Computed values

1. beta-SiC, H_i-C_Si associate, 3C polytype, charge 0, spin 1/2, about C3v symmetry, nucleus: C with 1 C at 1.57 Å and 3 Si at 1.90 to 1.95 Å, 1.57 Å from the atom with the most spin, mean of 3 alike: r2SCAN on HSE06 geometries (remark: in a test radical the isotropic part was over 25% off the all-electron value) carbon-13 contact hyperfine coupling -9.92 MHz, axial component b of the carbon-13 hyperfine tensor (A∥ = a + 2b) 1.47 MHz
2. C (Fd-3m, no. 227), Si_C-Mg_C associate, charge +1, spin 1/2, about Cs symmetry, nucleus: C with 4 C at 1.48 to 1.57 Å, 1.48 Å from the atom with the most spin, mean of 2 alike: PBEsol on HSE06 geometries (remark: probably depends on the cell's size) carbon-13 contact hyperfine coupling -5.07 MHz, axial component b of the carbon-13 hyperfine tensor (A∥ = a + 2b) 2.36 MHz, spin density integrated over the atom's Voronoi cell 0.013 electrons